First-principles data

1. HfZrO4 (Pc), defect pair of an Y atom occupying a Zr lattice site and a C atom occupying an O lattice site, polar orthorhombic phase, Hf and Zr in alternate (001) planes, charge 0, spin 1/2, on the O site with 2 Hf and 1 Zr at a mean 2.11 Å, about C1 symmetry, nucleus: Hf with 6 O at 2.09 to 2.38 Å and 1 C at 2.21 Å, 2.21 Å from the atom with the most spin: PBEsol on HSE06 geometries (remark: this charge is never the stable one; the isotropic part lacks core polarization) isotropic component of the ¹⁷⁷Hf hyperfine tensor 82.4 MHz, ¹⁷⁷Hf dipolar HFC A_dip (A∥ = A_iso + 2A_dip) 10.9 MHz
2. wurtzite AlN, Hf atom occupying an Al lattice site, charge -1, spin 1, about Cs symmetry, nucleus: Hf with 5 N at 2.06 to 2.80 Å, part of the defect and with the most spin: HSE (remark: hardly checked against measurements for such a metal; the ground state is unsure; the orbital term is left out, and may be large; the isotropic part lacks core polarization) isotropic component of the ¹⁷⁷Hf hyperfine tensor 82.5 MHz, ¹⁷⁷Hf dipolar HFC A_dip (A∥ = A_iso + 2A_dip) 13.1 MHz
3. zircon-type HfSiO4, defect pair of a N atom occupying an O lattice site and a F atom occupying an O lattice site, charge +1, spin 1/2, about Cs symmetry, nucleus: Hf with 6 O at 2.05 to 2.24 Å, 1 N at 2.19 Å and 1 F at 2.61 Å, 2.19 Å from the atom with the most spin: r2SCAN on HSE06 geometries (remark: the isotropic part lacks core polarization) isotropic component of the ¹⁷⁷Hf hyperfine tensor -27.2 MHz, ¹⁷⁷Hf dipolar HFC A_dip (A∥ = A_iso + 2A_dip) -1.43 MHz
4. m-HfO2, defect pair of an O vacancy and a Nb atom occupying a Hf lattice site, charge -2, spin 1/2, on the O site with 4 Hf at a mean 2.20 Å, about C1 symmetry, nucleus: Hf with 6 O at 2.10 to 2.22 Å, 3.09 Å from the atom with the most spin: DD-PBE0 on HSE06 geometries (remark: hardly checked against measurements for such a metal; the isotropic part lacks core polarization) isotropic component of the ¹⁷⁷Hf hyperfine tensor 20.0 MHz, ¹⁷⁷Hf dipolar HFC A_dip (A∥ = A_iso + 2A_dip) -2.40 MHz
5. monoclinic ZrO2, defect pair of an Y atom occupying a Zr lattice site and a Hf atom occupying a Zr lattice site, charge +1, spin 1, about C1 symmetry, nucleus: Hf with 7 O at 2.04 to 2.26 Å, part of the defect, 3.83 Å from the atom with the most spin: DD-PBE0 on HSE06 geometries (remark: the isotropic part lacks core polarization) isotropic component of the ¹⁷⁷Hf hyperfine tensor -0.01 MHz, ¹⁷⁷Hf dipolar HFC A_dip (A∥ = A_iso + 2A_dip) 0.04 MHz
6. α-Al2O3 (R-3c), Hf on Al's site next to Si on Al's site, charge +1, spin 1/2, about C3 symmetry, nucleus: Hf with 6 O at 2.04 to 2.07 Å, part of the defect, 2.7 Å from the atom with the most spin: PBEsol on HSE06 geometries (remark: this charge is never the stable one; the isotropic part lacks core polarization) isotropic component of the ¹⁷⁷Hf hyperfine tensor 4.15 MHz, ¹⁷⁷Hf dipolar HFC A_dip (A∥ = A_iso + 2A_dip) 4.56 MHz
7. α-quartz SiO2, defect pair of a N atom occupying an O lattice site and a Hf atom occupying a Si lattice site, charge +1, spin 1, about C1 symmetry, nucleus: Hf with 5 O at 1.88 to 2.86 Å and 1 N at 2.33 Å, part of the defect, 2.33 Å from the atom with the most spin: HSE (remark: the isotropic part lacks core polarization) isotropic component of the ¹⁷⁷Hf hyperfine tensor -21.3 MHz, ¹⁷⁷Hf dipolar HFC A_dip (A∥ = A_iso + 2A_dip) -0.44 MHz